Calculated properties

[r2SCAN] Ta4CP2N [#164]: density of states within about 0.2 eV of the Fermi energy = 0.422 states/eV per atom
[PBEsol] InGa5As6 [#156] (remark: without LO-TO splitting): top zone-centre optical mode = 270 cm-1
[LDA] TiTa2Ge2Si4 [C222]: computed band gap E_g = 0.0 eV
[MACE-MPA-0 (machine-learned potential)] VCrIr3Co3 [#187]: V/N = 13 Å3/atom
[MACE-MPA-0+D3(BJ) (machine-learned potential)] Zn2HfO4 [C2/m], +1% biaxial strain in the (010) plane: softest optical mode frequency at q = 0 (negative if unstable) = 87.53 cm-1
[HSE06+D3(BJ)] ZrTiVS6 [#8], on the lattice of ZrTiSnS6: computed band gap E_g = 0.7 eV
[PBEsol] ordered Mg0.25Cd0.25Hg0.5S [#121] (remark: doubtful): orientationally averaged electronic relative permittivity ε_r,∞ = 7.397, static refractive index n(0) averaged over directions = 2.720
[HSE06] AuCa [Cmcm]: density of states within about 0.2 eV of the Fermi energy = 0.477 states/eV per atom
[PET-MAD-S 1.6 (machine-learned potential)] TlCu3O2 [#3], at 10 GPa: V/N = 13 Å3/atom
[vdW-DF-cx] NaNbS3 [#148]: single-crystal elastic constant C33 = 37.38 GPa, single-crystal elastic constant C44 = 11.15 GPa, Poisson's ratio (Voigt–Reuss–Hill average) = 0.317, aggregate compressional wave velocity V_P = 4.189 km s⁻¹, transverse elastic wave velocity in the polycrystal = 2.169 km s⁻¹, elastic Debye temperature θ_D = 256.5 K
[MS2] VIrCo [P63/mmc], -1.5% biaxial strain in the (0001) plane: density of states within about 0.2 eV of the Fermi energy = 0.669 states/eV per atom
[HSEsol] Ti6WO12 [#148]: computed band gap E_g = 0.0 eV